Na4Cu2TiGeO8 [P-1, triclinic] was studied in r2SCAN+U, where its frequency of the lowest Γ-point optical mode equals 139 cm⁻¹. Within r2SCAN+rVV10, Mg4MnTe4S [I-4] is found to have a frequency of the lowest Γ-point optical mode of 62 cm⁻¹. Within r2SCAN+rVV10, BeGaAsTe [Pmn21, orthorhombic] is found to have a frequency of the lowest Γ-point optical mode of 77 cm⁻¹, a highest Γ-point phonon frequency including LO–TO splitting of 542 cm⁻¹ and a highest principal value of the static permittivity tensor ε(0) of 10.8. Ca3Fe7Si6O24 [C2, monoclinic] was studied in r2SCAN+U, where its frequency of the lowest Γ-point optical mode equals 53 cm⁻¹. Within r2SCAN+D4, LuHfIr6Te4 [P-3m1, trigonal] is found to have a frequency of the lowest Γ-point optical mode of -25 cm⁻¹ and an ω_max(Γ) without LO-TO splitting of 215 cm⁻¹. GdB3O6 [R-3c] was studied in DFT-r2SCAN, where its frequency of the lowest Γ-point optical mode equals -133 cm⁻¹. TiV2O6 [Pmn21] was studied in r2SCAN+U, where its frequency of the lowest Γ-point optical mode equals 145 cm⁻¹. Within r2SCAN+rVV10, V2Mo2O11 [Imm2, orthorhombic] is found to have a frequency of the lowest Γ-point optical mode of 58 cm⁻¹ and a highest Γ-point phonon frequency including LO–TO splitting of 1059 cm⁻¹.